Calculated properties

[r²SCAN] ThNi5Si3 (Pnma), (010) surface, no spin: specific surface energy = 1.89 J/m^2